Calculated properties

[MS2] tetragonal MgZn4S4Te (I-4m2, #119) (remark: doubtful: it includes the strain energy of another functional's geometry): formation energy per atom = -0.83 eV atom⁻¹
[MACE-MPA-0 (machine-learned potential)] monoclinic Hf5Se3S (Cm, #8): volume per atom = 21.3 Å^3/atom
[WC] hexagonal Ni2Cu2InSb (P-6m2, #187): density of states within about 0.2 eV of the Fermi energy = 0.259 states/eV per atom
[HSE12] MgSc2Fe (P4/mmm), -1% biaxial strain in the (001) plane: volume per atom = 19.0 Å^3/atom